MgZn3Se4 (P-43m), Ir on Mg's site, an ordered alloy / DD-RSH-CAM / closest iridium–selenium distance, charge state 0: 2.50 Å / off-centre displacement of the Ir atom at charge 0: 0.00 Å / closest iridium–selenium distance, charge state -1: 2.47 Å / off-centre displacement of the Ir atom at charge -1: 0.34 Å